clean Mo(110), Sn atom (bonded to 4 N, and to 2 Mo of the surface) of intact adsorbed Sn(NMe2)4, adsorbed at an areal density of 0.89/nm²
functional: r2SCAN+rVV10
remark: at best metastable, as a reacted form is lower
shortest Sn–N bond: 2.07 Å
longest Sn–N bond length: 2.31 Å
adsorbate–surface Sn–Mo bond length: 2.91 Å
height relative to the topmost heavy atom of the surface before adsorption: 2.6 Å